Calculated properties

Ti substituting for Sb in CuSbF6 (Fm-3m) (1 in 4) was studied in HSE06, where its density of states N(E) averaged over approximately EF ± 0.4 eV equals 0.135 states/eV per atom, its degree of spin polarisation around EF equals -94.31 %, its cell spin magnetic moment equals 1 Bohr magnetons and its max. atomic spin moment ms equals 0.330 Bohr magnetons.
Mg2Ni3As (R-3m, no. 166) was studied in vdW-DF3-opt2, where its density of states N(E) averaged over approximately EF ± 0.4 eV equals 0.501 states/eV per atom.
Nb5VIrAu (Pmm2, no. 25) was studied in PBEsol, where its density of states N(E) averaged over approximately EF ± 0.4 eV equals 0.976 states/eV per atom, its G_Hill equals 92.07 GPa, its VRH Young's modulus equals 242.5 GPa, its highest Gamma-point phonon wavenumber of the calculated cell equals 292.4 cm-1, its E_mix (ref. V6IrAu and Nb6IrAu, both Pm-3) equals 27.69 meV/atom and its νH equals 0.317.
Within PBEsol, a neutral As vacancy in PtPd8As2 (P-1) (33-atom cell) is found to have a density of states N(E) averaged over approximately EF ± 0.4 eV of 0.797 states/eV per atom.
Sr2Ga2Ge (C2/m, no. 12) was studied in HSE12s, where its density of states N(E) averaged over approximately EF ± 0.4 eV equals 0.311 states/eV per atom.
Within HSE12s, a neutral Pt monovacancy (site 2 of 2) in Zr2Pt3Se10 (P-3m1, no. 164) (supercell size: 45 atoms) is found to have a density of states N(E) averaged over approximately EF ± 0.4 eV of 0.108 states/eV per atom.
Li on the Cu site in Zr2CuTe4 (I4_1/amd, no. 141) (1 of 4 replaced) was studied in r2SCAN, where its density of states N(E) averaged over approximately EF ± 0.4 eV equals 0.474 states/eV per atom.
Within HSE06+D3(BJ), Sb on the Te site (site 2 of 2) in Pt3Se4Te2 (R3, no. 146) (1 of 8 replaced) is found to have a density of states N(E) averaged over approximately EF ± 0.4 eV of 0.162 states/eV per atom.
Within r2SCAN+SOC, neutral Pd on the Au site in Mg4Pd3Au (R-3m, no. 166) (supercell size: 32 atoms) is found to have a density of states N(E) averaged over approximately EF ± 0.4 eV of 0.340 states/eV per atom.
TaRh3Co3Al (Amm2, no. 38) was studied in r2SCAN+rVV10, where its density of states N(E) averaged over approximately EF ± 0.4 eV equals 0.940 states/eV per atom.
Within HSE06, Hf on the Sr site (site 1 of 2) in BaSr2Cu (R3m, no. 160) (1 of 14 replaced) is found to have a density of states N(E) averaged over approximately EF ± 0.4 eV of 0.928 states/eV per atom.
Within PBEsol, a neutral O interstitial in Mo4AgCuAl10 (Pmmm) (32-atom cell) is found to have a density of states N(E) averaged over approximately EF ± 0.4 eV of 0.228 states/eV per atom.
Within PBEsol, P on the Pd site in kotulskite (PdTe) (P6_3/mmc, no. 194) (1 of 16 replaced) is found to have a density of states N(E) averaged over approximately EF ± 0.4 eV of 0.518 states/eV per atom.
Within PBEsol, Cd substituting for Ga in Y2Ir3GaSi4 (P-4m2) (1 in 4) is found to have a density of states N(E) averaged over approximately EF ± 0.4 eV of 0.469 states/eV per atom.
Within BEEF-vdW, Zr on the Sc site in Ca2ScPd3As4 (P-4m2, no. 115) (1 of 4 replaced) is found to have a density of states N(E) averaged over approximately EF ± 0.4 eV of 0.360 states/eV per atom.
Within HSE12s, a neutral H interstitial in Sr6ZnIn (C2/m) (32-atom cell) (remark: doubtful: the average over energy may be far from the value at the Fermi level itself, and can even change the other way) is found to have a density of states N(E) averaged over approximately EF ± 0.4 eV of 0.757 states/eV per atom.
Within HSE06, a neutral Ga monovacancy (4-fold site) in Ba2Sr3InGa5 (P-6m2, no. 187) (supercell size: 33 atoms) is found to have a density of states N(E) averaged over approximately EF ± 0.4 eV of 0.498 states/eV per atom.
Li on the Mg site (8-fold site) in Mg4Au5Cu (P4/mmm, no. 123) (1 of 16 replaced) was studied in r2SCAN, where its density of states N(E) averaged over approximately EF ± 0.4 eV equals 0.257 states/eV per atom.
Ta3Fe7CoSn (R3m, no. 160) was studied in PBEsol, where its density of states N(E) averaged over approximately EF ± 0.4 eV equals 1.087 states/eV per atom, its degree of spin polarisation around EF equals -23.03 %, its max. atomic spin moment ms equals 1.634 Bohr magnetons and its E_mix (ref. Ta3Fe8Sn and Ta3Co8Sn, both R3m) equals 5.450 meV/atom.
A neutral As monovacancy (site 2 of 3) in In3Al2As5 (C2/m, no. 12) (supercell size: 30 atoms) was studied in GAM, where its density of states N(E) averaged over approximately EF ± 0.4 eV equals 0.361 states/eV per atom.
Within vdW-DF2, Ir on the Ru site in Mg7Y3Ru (P6_3/mmc, no. 194) (1 of 4 replaced) is found to have a density of states N(E) averaged over approximately EF ± 0.4 eV of 0.691 states/eV per atom.
Nb3VB4 (Cm, no. 8) was studied in r2SCAN-L, where its density of states N(E) averaged over approximately EF ± 0.4 eV equals 0.287 states/eV per atom.
MnSe (R-3m, no. 166) was studied in PBEsol (remark: not the ground state), where its density of states N(E) averaged over approximately EF ± 0.4 eV equals 0.749 states/eV per atom, its degree of spin polarisation around EF equals -13.63 % and its max. atomic spin moment ms equals 3.873 Bohr magnetons.
CaNi2 (P6_3/mmc, no. 194) was studied in HSE06 (remark: doubtful: the average over energy may be far from the value at the Fermi level itself, and can even change the other way), where its density of states N(E) averaged over approximately EF ± 0.4 eV equals 0.356 states/eV per atom.